{"compound": "InAl2SbAs2", "space_group": "P3m1, no. 156", "method": "DFT (LDA)", "E_form [eV atom⁻¹]": -0.3}
{"compound": "CaZnOSe", "space_group": "P63mc, no. 186", "method": "TM", "E_form [eV atom⁻¹]": -1.8}
{"compound": "Ti6Mo3WAl2", "space_group": "I4mm, no. 107", "method": "PET-OMat-S (machine-learned potential)", "E_form [eV atom⁻¹]": -0.2}
{"compound": "Ba2HfSe4", "space_group": "I4/mmm", "method": "DFT (r2SCAN)", "E_form [eV atom⁻¹]": -2.0}
{"compound": "TaNb3C2As2", "space_group": "P3m1, no. 156", "method": "DFT (r2SCAN)", "E_form [eV atom⁻¹]": -0.8}
{"compound": "BeZnSnPbBi4", "space_group": "I-4, no. 82", "method": "vdW-DF2", "E_form [eV atom⁻¹]": 0.1}
{"compound": "Hf6NiPt", "space_group": "Pm-3, no. 200", "method": "PET-OMat-S (machine-learned potential)", "E_form [eV atom⁻¹]": -0.3}
{"compound": "Ti4MoPd3", "space_group": "P4/mmm, no. 123", "method": "r²SCAN+SOC", "E_form [eV atom⁻¹]": -0.4}
{"compound": "ZnHfO3", "space_group": "Amm2, no. 38", "method": "RPA@r²SCAN", "E_form [eV atom⁻¹]": -2.5}
{"compound": "GdPt5Al2", "space_group": "I4/mmm, no. 139", "method": "DFT (r2SCAN)", "E_form [eV atom⁻¹]": -1.1}
{"compound": "HfCuGa", "space_group": "P-6m2, no. 187", "method": "r²SCAN-L", "E_form [eV atom⁻¹]": -0.4}
{"compound": "LiTlS", "space_group": "P3m1, no. 156", "method": "SCAN+rVV10", "E_form [eV atom⁻¹]": -0.9}
{"compound": "Al4PAs3", "space_group": "Amm2", "method": "PET-OMat-S (machine-learned potential)", "E_form [eV atom⁻¹]": -0.5}
{"compound": "sodium bismuth tetrafluoride", "space_group": "P4/mmm, no. 123", "method": "SevenNet-l3i5 (machine-learned potential)", "E_form [eV atom⁻¹]": -2.6}
{"compound": "NbMo", "space_group": "Fd-3m, no. 227", "method": "hybrid DFT (HSE06)", "E_form [eV atom⁻¹]": -0.1}
{"compound": "LiBSiO4", "space_group": "I-4", "method": "optPBE-vdW", "E_form [eV atom⁻¹]": -2.7}